WC run on body-centered cubic Na, (1 1 1)-oriented surface, slab thickness = 19.3 Å (remark: doubtful: it includes the strain energy of another functional's geometry) finished: surface formation energy = 0.27 J/m2; vs observed: Na (Im-3m): mean surface energy = 0.28 J/m²
optPBE-vdW run on Sn4S5SeTe2 (Pm, monoclinic), chlorine-for-sulfur substitution (Cl_S) (site 5 of 5), site fraction 1/10 (remark: doubtful: it includes the strain energy of another functional's geometry) finished: substitutional energy = -0.60 eV